DFT results

## gaseous Co(SiH3)(CO)⁺, doublet, rearranged, cation of: carbonyl(silyl)cobalt
ωB97X-D3(BJ) results
Co–Si distance: 2.165 Å
Co–C distance: 1.871 Å